Task: estimate the PBEsol result for Lu4S5O3 (Cm).
Answer: orientationally averaged electronic relative permittivity ε_r,∞ 6.131 and n_avg (long-wavelength limit, mean over directions) 2.476

Q: What does PBEsol give for HfK2H6 (P-62m)?
A: The orientationally averaged electronic relative permittivity ε_r,∞ is 3.845, the n_avg (long-wavelength limit, mean over directions) is 1.961 and the Δn (n_e − n_o) is 0.181.

Q: What does SOGGA give for Al2GeSe (I-42d) (remark: doubtful)?
A: The orientationally averaged electronic relative permittivity ε_r,∞ is 11.15 and the n_avg (long-wavelength limit, mean over directions) is 3.340.

Task: estimate the PBEsol result for ZnTl2MgF6 (P4/mmm).
Answer: orientationally averaged electronic relative permittivity ε_r,∞ 3.389 and n_avg (long-wavelength limit, mean over directions) 1.841

Q: What does PBEsol give for SnSi2GeSe8 (C2)?
A: The orientationally averaged electronic relative permittivity ε_r,∞ is 7.587 and the n_avg (long-wavelength limit, mean over directions) is 2.754.

Q: What does PBEsol give for lutetium digermanate (C2/m)?
A: The orientationally averaged electronic relative permittivity ε_r,∞ is 3.588 and the n_avg (long-wavelength limit, mean over directions) is 1.894.

Task: estimate the PBEsol result for BaLaNO (Pmc21).
Answer: orientationally averaged electronic relative permittivity ε_r,∞ 5.776 and n_avg (long-wavelength limit, mean over directions) 2.403

Task: estimate the PBEsol result for Sn2GeSiO8 (P2/m).
Answer: orientationally averaged electronic relative permittivity ε_r,∞ 4.398 and n_avg (long-wavelength limit, mean over directions) 2.097

Q: What does r2SCAN give for N-phase sodium metaniobate?
A: The orientationally averaged electronic relative permittivity ε_r,∞ is 4.774, the n_avg (long-wavelength limit, mean over directions) is 2.185 and the Δn (n_e − n_o) is -0.080.

Task: estimate the PBEsol result for Al4NPAs2 (I-42m) (remark: doubtful).
Answer: orientationally averaged electronic relative permittivity ε_r,∞ 9.482 and n_avg (long-wavelength limit, mean over directions) 3.079

Q: What does PBEsol give for HgB2SnO6 (R-3)?
A: The orientationally averaged electronic relative permittivity ε_r,∞ is 4.137 and the n_avg (long-wavelength limit, mean over directions) is 2.034.

Q: What does PBEsol give for In3AlO4 (Amm2) (remark: doubtful)?
A: The orientationally averaged electronic relative permittivity ε_r,∞ is 5.357 and the n_avg (long-wavelength limit, mean over directions) is 2.314.

Task: estimate the PBEsol result for Cs2I3BrF2 (I4mm).
Answer: orientationally averaged electronic relative permittivity ε_r,∞ 3.560 and n_avg (long-wavelength limit, mean over directions) 1.887

Q: What does SG4 give for Sr4PoS3 (Pm-3m)?
A: The orientationally averaged electronic relative permittivity ε_r,∞ is 5.411, the n_avg (long-wavelength limit, mean over directions) is 2.326 and the Δn (n_e − n_o) is 0.000.

Q: What does PBEsol give for rock-salt caesium fluoride?
A: The orientationally averaged electronic relative permittivity ε_r,∞ is 2.425, the n_avg (long-wavelength limit, mean over directions) is 1.557 and the Δn (n_e − n_o) is 0.000.
As measured, it has an electronic permittivity of 2.17 (square of refractive index, labelled sodium D line) and a refractive index of 1.48 (at 390 nm).

Q: What does N12 give for InNa4Br5 (I4/m)?
A: The orientationally averaged electronic relative permittivity ε_r,∞ is 3.422 and the n_avg (long-wavelength limit, mean over directions) is 1.850.

Task: estimate the LDA result for MgCs2I4 (I4/mmm).
Answer: orientationally averaged electronic relative permittivity ε_r,∞ 3.442, n_avg (long-wavelength limit, mean over directions) 1.855 and Δn (n_e − n_o) -0.044

Task: estimate the PBEsol result for RbKZrCl6 (I-4).
Answer: orientationally averaged electronic relative permittivity ε_r,∞ 3.014, n_avg (long-wavelength limit, mean over directions) 1.736 and Δn (n_e − n_o) -0.004

Task: estimate the LDA result for PbAgCsF6 (P312) (remark: doubtful).
Answer: orientationally averaged electronic relative permittivity ε_r,∞ 2.336 and n_avg (long-wavelength limit, mean over directions) 1.528

Q: What does PBEsol give for Sr3RaS4 (Cmmm)?
A: The orientationally averaged electronic relative permittivity ε_r,∞ is 4.895 and the n_avg (long-wavelength limit, mean over directions) is 2.212.

Q: What does HLE16 give for Y2C3N6 (C2/m)?
A: The orientationally averaged electronic relative permittivity ε_r,∞ is 4.092 and the n_avg (long-wavelength limit, mean over directions) is 2.023.

Q: What does PBEsol give for Al2Cu2STe3 (C2) (remark: doubtful)?
A: The orientationally averaged electronic relative permittivity ε_r,∞ is 9.540 and the n_avg (long-wavelength limit, mean over directions) is 3.089.

Task: estimate the PBEsol result for Ga2TeS5 (P1).
Answer: orientationally averaged electronic relative permittivity ε_r,∞ 6.767 and n_avg (long-wavelength limit, mean over directions) 2.601

Q: What does PBEsol give for ScLa3O6 (R3)?
A: The orientationally averaged electronic relative permittivity ε_r,∞ is 4.773, the n_avg (long-wavelength limit, mean over directions) is 2.185 and the Δn (n_e − n_o) is -0.058.